Simulation summary

1. hydroxylated (-111) surface of monoclinic HfO2 with 2.3 terminal and 2.3 bridging OH groups per nm², surface Hf atom (bonded to 6 O, and to Se of the adsorbate; 1.8 Å below the adsorbate-free surface's top heavy atom) beside intact adsorbed H2Se, adsorbate coverage of 0.76 per nm²: PBEsol ΔSCF on r2SCAN+rVV10 geometries (remark: its lab check passed, but had no case like this; its calibration, in a metal, may not carry over; at best metastable, as a reacted form is lower; less sure for a transition metal in a compound) Hf 4f7/2 BE (vs. E_vac of the adsorbate-free surface, one-point calibration to experiment) 21.09 eV